Computed values

According to r2SCAN+D3(BJ), HgGeO3 (R32) (remark: doubtful) has a density of states within about 0.2 eV of the Fermi level of 0.014 states/eV per atom.

According to DFT-PBEsol, hexagonal CSiO₄ (P6̄m2, no. 187) has an energy of formation of -1.71 eV per atom.

At the PET-OMat-S (machine-learned potential) level, monoclinic MoTaZr₂C₄ (C2/m, no. 12) (remark: without LO-TO splitting) shows a top optical phonon of 687 cm⁻¹.

At the DFT-PBEsol level, tetragonal AlScLa₂O₆ (P4/mmm, no. 123) (in the unit cell of La₂FeAlO₆) shows a calculated band gap of 2.73 eV.

According to DFT-r2SCAN, SnSiO4 (P63mc) (remark: doubtful: it includes the strain energy of another functional's geometry) has an energy of formation of -2.17 eV per atom.

According to DFT-PBE, rhombohedral NiCsP₃O₉ (R3, no. 146) has a largest spin moment on one atom of 1.651 μB.

According to DFT-PBEsol, monoclinic Ge₅SiN₈ (Pm, no. 6) (uniaxial strain ∥ [010]: +1%) (remark: doubtful) has a hole mass (harmonic mean over directions) of 1.583 m_e.

According to GLLB-SC, orthorhombic GeSi₃ (Cmcm, no. 63) has a calculated smallest direct gap of 0.913 eV.

At the DFT-PBEsol level, cubic Pt₂La₂O₇ (Fd3̄m, no. 227) shows a calculated band gap of 0.87 eV.

At the PBE+U level, monoclinic Pd₂Pt₅Gd₃As₄ (C2/m, no. 12) shows a largest spin moment on one atom of 6.900 μB.

According to MACE-MPA-0 (machine-learned potential), tetragonal CoMnLi₂As₂ (P4̄m2, no. 115) (uniaxial strain ∥ [100]: +0.8%) has an energy relative to the unstrained cell of 0.272 meV/atom and a uniaxial stress, positive in tension of 0.730 GPa.

According to DFT-r2SCAN, Cd4SeTe3 (P3m1) (-1% biaxial strain in the (0001) plane) has a lattice constant a of 4.515 Å, a lattice constant c of 15.05 Å, a density of 5.694 g/cm³, a mean distance to the nearest neighbour of 2.759 Å, a shortest distance from Se to its first shell of neighbours of 2.659 Å and a longest distance from Se to its first shell of neighbours of 2.718 Å.